Q: What does PET-OMat-S (machine-learned potential) give for LiPd$_{2}$Ni$_{9}$ (P$\bar{3}$m1)?
A: The bulk modulus is 170 GPa.